Formula; Symmetry; Theory; Magnetic moment per atom [μ_B/atom]
CsHgScI6; R3; r2SCAN+rVV10; 0.00